Simulation summary

The 119Sn Mössbauer spectrum of monoclinic Sn2NiSc8 (#12) was studied in r2SCAN, where its Sn Mössbauer shift δ (w.r.t. CaSnO3 or SnO2) equals 1.65 mm/s, its quadrupole splitting (QS) at the Sn site equals -0.48 mm/s, its electric field gradient (EFG) Vzz at tin nuclei equals 5.80 ×10²¹ V/m² and its tin electric field gradient (EFG) asymmetry parameter equals 0.01.
The 119Sn Mössbauer spectrum of tetragonal SnZn2S4 (#121) was studied in r2SCAN, where its Sn Mössbauer shift δ (w.r.t. CaSnO3 or SnO2) equals 1.36 mm/s, its quadrupole splitting (QS) at the Sn site equals 0.13 mm/s, its electric field gradient (EFG) Vzz at tin nuclei equals -1.53 ×10²¹ V/m² and its tin electric field gradient (EFG) asymmetry parameter equals 0.00.
The 119Sn Mössbauer spectrum of SnSeS (P63mc) was studied in r2SCAN+rVV10, where its Sn Mössbauer shift δ (w.r.t. CaSnO3 or SnO2) equals 1.23 mm/s, its quadrupole splitting (QS) at the Sn site equals -0.05 mm/s, its electric field gradient (EFG) Vzz at tin nuclei equals 0.62 ×10²¹ V/m² and its tin electric field gradient (EFG) asymmetry parameter equals 0.00.
The 119Sn Mössbauer spectrum of monoclinic SnZnAu6 (#12) was studied in r2SCAN, where its Sn Mössbauer shift δ (w.r.t. CaSnO3 or SnO2) equals 2.40 mm/s, its quadrupole splitting (QS) at the Sn site equals 0.48 mm/s, its electric field gradient (EFG) Vzz at tin nuclei equals -5.74 ×10²¹ V/m² and its tin electric field gradient (EFG) asymmetry parameter equals 0.06.
The 119Sn Mössbauer spectrum of orthorhombic SnLa (#65) was studied in r2SCAN, where its Sn Mössbauer shift δ (w.r.t. CaSnO3 or SnO2) equals 2.05 mm/s, its quadrupole splitting (QS) at the Sn site equals 1.72 mm/s, its electric field gradient (EFG) Vzz at tin nuclei equals -20.5 ×10²¹ V/m² and its tin electric field gradient (EFG) asymmetry parameter equals 0.28.
Within r2SCAN, the 119Sn Mössbauer spectrum of orthorhombic Ta2Sn2Pb4O13 (#44) is found to have a Sn Mössbauer shift δ (w.r.t. CaSnO3 or SnO2) of 0.06 mm/s, a quadrupole splitting (QS) at the Sn site of 0.50 mm/s, an electric field gradient (EFG) Vzz at tin nuclei of -5.77 ×10²¹ V/m² and a tin electric field gradient (EFG) asymmetry parameter of 0.55.
The 119Sn Mössbauer spectrum of rhombohedral SnCo3Mg2 (#166) was studied in r2SCAN, where its Sn Mössbauer shift δ (w.r.t. CaSnO3 or SnO2) equals 1.58 mm/s, its quadrupole splitting (QS) at the Sn site equals 1.41 mm/s, its electric field gradient (EFG) Vzz at tin nuclei equals -17.0 ×10²¹ V/m² and its tin electric field gradient (EFG) asymmetry parameter equals 0.00.
Within r2SCAN+rVV10, the 119Sn Mössbauer spectrum of monoclinic SnTlIF2 (#11) is found to have a Sn Mössbauer shift δ (w.r.t. CaSnO3 or SnO2) of 3.59 mm/s, a quadrupole splitting (QS) at the Sn site of 2.02 mm/s, an electric field gradient (EFG) Vzz at tin nuclei of -24.0 ×10²¹ V/m² and a tin electric field gradient (EFG) asymmetry parameter of 0.29.
The 119Sn Mössbauer spectrum of monoclinic Sn2YNaCl8 (#10) was studied in r2SCAN+rVV10, where its Sn Mössbauer shift δ (w.r.t. CaSnO3 or SnO2) equals 4.33 mm/s, its quadrupole splitting (QS) at the Sn site equals 0.34 mm/s, its electric field gradient (EFG) Vzz at tin nuclei equals -3.90 ×10²¹ V/m² and its tin electric field gradient (EFG) asymmetry parameter equals 0.50.
Within r2SCAN, the 119Sn Mössbauer spectrum of cubic SnNbFe2 (#225) is found to have a Sn Mössbauer shift δ (w.r.t. CaSnO3 or SnO2) of 1.18 mm/s, a quadrupole splitting (QS) at the Sn site of 0.07 mm/s, an electric field gradient (EFG) Vzz at tin nuclei of -0.89 ×10²¹ V/m² and a tin electric field gradient (EFG) asymmetry parameter of 0.00.
Within r2SCAN, the 119Sn Mössbauer spectrum of SrAg5Sn2 (Immm) is found to have a Sn Mössbauer shift δ (w.r.t. CaSnO3 or SnO2) of 1.96 mm/s, a quadrupole splitting (QS) at the Sn site of 0.65 mm/s, an electric field gradient (EFG) Vzz at tin nuclei of -7.58 ×10²¹ V/m² and a tin electric field gradient (EFG) asymmetry parameter of 0.42.
Within r2SCAN, the 119Sn Mössbauer spectrum of Sn2PSe (R-3m) is found to have a Sn Mössbauer shift δ (w.r.t. CaSnO3 or SnO2) of 3.00 mm/s, a quadrupole splitting (QS) at the Sn site of -0.14 mm/s, an electric field gradient (EFG) Vzz at tin nuclei of 1.71 ×10²¹ V/m² and a tin electric field gradient (EFG) asymmetry parameter of 0.00.
The 119Sn Mössbauer spectrum of monoclinic SnZnIrCa (#12) was studied in r2SCAN, where its Sn Mössbauer shift δ (w.r.t. CaSnO3 or SnO2) equals 1.76 mm/s, its quadrupole splitting (QS) at the Sn site equals -1.23 mm/s, its electric field gradient (EFG) Vzz at tin nuclei equals 14.7 ×10²¹ V/m² and its tin electric field gradient (EFG) asymmetry parameter equals 0.25.
Within r2SCAN+rVV10, the 119Sn Mössbauer spectrum of rhombohedral Sn3Y8GeTe4 (#166) is found to have a Sn Mössbauer shift δ (w.r.t. CaSnO3 or SnO2) of 1.89 mm/s, a quadrupole splitting (QS) at the Sn site of -0.17 mm/s, an electric field gradient (EFG) Vzz at tin nuclei of 1.96 ×10²¹ V/m² and a tin electric field gradient (EFG) asymmetry parameter of 0.58.
Within r2SCAN, the 119Sn Mössbauer spectrum of CoInSn (F-43m) is found to have a Sn Mössbauer shift δ (w.r.t. CaSnO3 or SnO2) of 1.75 mm/s, a quadrupole splitting (QS) at the Sn site of -0.06 mm/s, an electric field gradient (EFG) Vzz at tin nuclei of 0.72 ×10²¹ V/m² and a tin electric field gradient (EFG) asymmetry parameter of 0.43.
The 119Sn Mössbauer spectrum of SrAg2SnF8 (P2/m) was studied in r2SCAN, where its Sn Mössbauer shift δ (w.r.t. CaSnO3 or SnO2) equals -0.21 mm/s, its quadrupole splitting (QS) at the Sn site equals -0.99 mm/s, its electric field gradient (EFG) Vzz at tin nuclei equals 11.9 ×10²¹ V/m² and its tin electric field gradient (EFG) asymmetry parameter equals 0.17.
The 119Sn Mössbauer spectrum of hexagonal Sn3PdNi2Sc3 (#189) was studied in r2SCAN, where its Sn Mössbauer shift δ (w.r.t. CaSnO3 or SnO2) equals 1.66 mm/s, its quadrupole splitting (QS) at the Sn site equals 1.02 mm/s, its electric field gradient (EFG) Vzz at tin nuclei equals -11.1 ×10²¹ V/m² and its tin electric field gradient (EFG) asymmetry parameter equals 0.83.
The 119Sn Mössbauer spectrum of La2Pd6SnB (R-3m) was studied in r2SCAN, where its Sn Mössbauer shift δ (w.r.t. CaSnO3 or SnO2) equals 1.55 mm/s, its quadrupole splitting (QS) at the Sn site equals 0.85 mm/s, its electric field gradient (EFG) Vzz at tin nuclei equals -10.3 ×10²¹ V/m² and its tin electric field gradient (EFG) asymmetry parameter equals 0.00.
Within r2SCAN+rVV10, the 119Sn Mössbauer spectrum of tetragonal SnBa4S5 (#79) is found to have a Sn Mössbauer shift δ (w.r.t. CaSnO3 or SnO2) of 3.59 mm/s, a quadrupole splitting (QS) at the Sn site of 1.74 mm/s, an electric field gradient (EFG) Vzz at tin nuclei of -21.0 ×10²¹ V/m² and a tin electric field gradient (EFG) asymmetry parameter of 0.00.
The 119Sn Mössbauer spectrum of monoclinic SnPu2Tl3Te6 (#12) was studied in r2SCAN+rVV10, where its Sn Mössbauer shift δ (w.r.t. CaSnO3 or SnO2) equals 3.60 mm/s, its quadrupole splitting (QS) at the Sn site equals 0.23 mm/s, its electric field gradient (EFG) Vzz at tin nuclei equals -2.73 ×10²¹ V/m² and its tin electric field gradient (EFG) asymmetry parameter equals 0.30.
Within r2SCAN, the 119Sn Mössbauer spectrum of RhIrCuSn (F-43m) is found to have a Sn Mössbauer shift δ (w.r.t. CaSnO3 or SnO2) of 1.16 mm/s and a quadrupole splitting (QS) at the Sn site of 0.00 mm/s.
Within r2SCAN, the 119Sn Mössbauer spectrum of rhombohedral SnGaAu4Mg2 (#166) is found to have a Sn Mössbauer shift δ (w.r.t. CaSnO3 or SnO2) of 2.28 mm/s, a quadrupole splitting (QS) at the Sn site of -0.40 mm/s, an electric field gradient (EFG) Vzz at tin nuclei of 4.80 ×10²¹ V/m² and a tin electric field gradient (EFG) asymmetry parameter of 0.00.
The 119Sn Mössbauer spectrum of orthorhombic SnSc6S4 (#63) was studied in r2SCAN, where its Sn Mössbauer shift δ (w.r.t. CaSnO3 or SnO2) equals 1.83 mm/s, its quadrupole splitting (QS) at the Sn site equals 0.55 mm/s, its electric field gradient (EFG) Vzz at tin nuclei equals -5.94 ×10²¹ V/m² and its tin electric field gradient (EFG) asymmetry parameter equals 0.84.
Within r2SCAN+rVV10, the 119Sn Mössbauer spectrum of monoclinic SnBa6Te3I2 (#12) is found to have a Sn Mössbauer shift δ (w.r.t. CaSnO3 or SnO2) of 1.97 mm/s, a quadrupole splitting (QS) at the Sn site of 0.23 mm/s, an electric field gradient (EFG) Vzz at tin nuclei of -2.75 ×10²¹ V/m² and a tin electric field gradient (EFG) asymmetry parameter of 0.24.